Computed values

At the rev-vdW-DF2 level, BaIrSn2 (Cmcm) shows an average volume per atom of 26 A^3/atom.
According to DFT-PBEsol, Ti2ReN4 (001) (P4/nmm) has a γ_surf of 0.8 J/m2.
According to DFT (r2SCAN), Co24Al5 (110) (I-43m) has a γ_surf of 2.2 J/m2.
According to r2SCAN+rVV10, Ga3AlO6 (Pna21) has a mass density of 5.64 g/cm^3, an energy relative to competing phases of 21 meV/atom and a cohesive energy of 5.42 eV atom⁻¹.